DFT results

Formula	Symmetry	Method	Result
rhombohedral In2Ni2Mg3	R-3m	r²SCAN	shortest Ni–In distance 2.60 Å; shortest Mg–Ni distance 2.67 Å; NN Mg–Mg separation 2.87 Å
monoclinic BiGaBa2P	P21/m	r2SCAN+rVV10	shortest Ga–P distance 2.27 Å; shortest Ga–Bi distance 2.79 Å; shortest Ba–P distance 3.06 Å
orthorhombic Sr6SbS4	Cmcm	r2SCAN+rVV10	shortest Sr–S distance 2.94 Å; shortest Sr–Sb distance 3.28 Å
rhombohedral SnZn12Au6	R-3m	r²SCAN	NN Zn–Zn separation 2.59 Å; shortest Au–Zn distance 2.62 Å; shortest Zn–Sn distance 2.94 Å
rhombohedral Hg2LiCsBr6	R-3	r2SCAN+rVV10	shortest Li–Br distance 2.74 Å; shortest Hg–Br distance 2.81 Å; shortest Cs–Br distance 3.60 Å
hexagonal Ni5Si3	P63/mcm	r²SCAN	shortest Ni–Si distance 2.27 Å; NN Ni–Ni separation 2.33 Å
Ra3MnNb2O9	P-3m1	r2SCAN+U	shortest Nb–O distance 1.93 Å; shortest Mn–O distance 2.22 Å; shortest Ra–O distance 2.93 Å
orthorhombic CuLa2RbS4	Cmcm	r2SCAN+rVV10	shortest Cu–S distance 2.33 Å; shortest La–S distance 2.80 Å; shortest Rb–S distance 3.32 Å
cubic GaInAg	F-43m	r²SCAN	shortest Ag–Ga distance 2.77 Å; shortest Ag–In distance 2.77 Å
monoclinic Cu2Tl2TeO6	C2/m	r²SCAN	shortest Te–O distance 1.93 Å; shortest Cu–O distance 1.97 Å; shortest Tl–O distance 2.68 Å
tetragonal Ni2CaP2	P4/nmm	r²SCAN	shortest Ni–P distance 2.25 Å; shortest Ca–P distance 3.00 Å
tetragonal Mn4Ta5P4	I4/m	r²SCAN	shortest Mn–P distance 2.29 Å; shortest Ta–P distance 2.57 Å
rhombohedral Al4Ag3	R3m	r²SCAN	shortest Ag–Al distance 2.76 Å; NN Al–Al separation 2.78 Å
rhombohedral RuAgO3	R-3c	r²SCAN	shortest Ru–O distance 1.94 Å; shortest Ag–O distance 2.31 Å
Mg4PdPt2Ag	R-3m	r²SCAN	shortest Mg–Pd distance 2.70 Å; shortest Mg–Pt distance 2.72 Å; shortest Mg–Ag distance 2.77 Å
trigonal MoPaBiO6	P-31c	r²SCAN	shortest Mo–O distance 2.03 Å; shortest Pa–O distance 2.19 Å; shortest Bi–O distance 2.39 Å
monoclinic Ga2Na2Te3	C2/m	r2SCAN+rVV10	NN Ga–Ga separation 2.41 Å; shortest Ga–Te distance 2.66 Å; shortest Na–Te distance 3.22 Å
hexagonal Ti5Si	P-62m	r²SCAN	NN Ti–Ti separation 2.67 Å; shortest Ti–Si distance 2.73 Å
cubic AlNd3C	Pm-3m	r²SCAN	shortest Nd–C distance 2.55 Å; shortest Nd–Al distance 3.61 Å
Zr4InAlN2	P-6m2	r²SCAN	shortest Zr–N distance 2.27 Å; shortest Zr–Al distance 2.98 Å; shortest Zr–In distance 3.12 Å
alluaudite-type NaMnFe2P3O12	-	r2SCAN+U	shortest P–O distance 1.52 Å; shortest Fe–O distance 1.90 Å; shortest Mn–O distance 2.17 Å; shortest Na–O distance 2.34 Å
monoclinic Pt4Pd2Ta	C2/m	r²SCAN	NN Pd–Pd separation 2.73 Å; shortest Pd–Pt distance 2.75 Å; shortest Ta–Pt distance 2.75 Å
orthorhombic La2LiRbTe4	Cmcm	r2SCAN+rVV10	shortest Li–Te distance 2.74 Å; shortest La–Te distance 3.19 Å; shortest Rb–Te distance 3.62 Å
orthorhombic TeS7Br2	Pnma	r2SCAN+rVV10	NN S–S separation 2.01 Å; shortest Te–S distance 2.50 Å; shortest Te–Br distance 2.58 Å